We ran DFT-r2SCAN on HfFe2Pd5 (P4/mmm) and found that its magnetic moment is 0.90 μB/atom. We ran r2SCAN+rVV10 on FrCs2AgAt4 (Cm) and found that its volume is 49.0 Å³/atom. We ran DFT-r2SCAN on Ra2AcSbO6 (R-3) and found that its volume is 17.3 Å³/atom. When MnPtO4 (P2/m) is calculated with DFT-r2SCAN, the volume is 10.0 Å³/atom. When Ca2Y2Te5 (P-3m1) is calculated with r2SCAN+rVV10, the density is 4.95 g/cm³, the energy above competing phases is 42 meV/atom and the cohesive energy is 4.60 eV/atom. We ran DFT-r2SCAN on Sr3Sc2P4 (C2/c) and found that its volume is 27.7 Å³/atom. We ran DFT-r2SCAN on LiCrTaO6 (P-421m) and found that its theoretical least direct gap is 1.07 eV. We ran DFT-r2SCAN on ScCo2In (Fm-3m) and found that its theoretical band gap is 0.00 eV. When potassium hexabromorhenate (I4/m) is calculated with r2SCAN+rVV10, the theoretical band gap is 1.68 eV. When La2Ta17 (I4/mmm) is calculated with DFT-r2SCAN, the density is 14.82 g/cm³, the cohesive energy is 7.45 eV/atom and the states at Fermi level is 1.38 per eV per atom. When Ni2VO4 (P2/m) is calculated with DFT-HSE06, the theoretical least direct gap is 2.16 eV. We ran r2SCAN+D3 on C2H3N2S2 (P1) and found that its theoretical band gap is 2.11 eV. We ran DFT-r2SCAN on RbMg4BiAs2 (P4/mmm) and found that its magnetic moment is 0.00 μB/atom. We ran DFT-r2SCAN on Pd2MnGe (P63/mmc) and found that its density is 8.81 g/cm³, its energy above competing phases is 94 meV/atom, its cohesive energy is 4.22 eV/atom and its states at Fermi level is 0.42 per eV per atom. When NaSi2O4(OH) (Pc) is calculated with DFT-r2SCAN, the volume is 12.7 Å³/atom. We ran DFT-PBE on CrGeP2 (I-42d) and found that its largest atomic moment is 2.65 μB, its magnetisation is 0.00 T, its size of the spin polarisation at Fermi level is 0.0 % and its lead of parallel spins over the best other order is -61 meV per magnetic atom.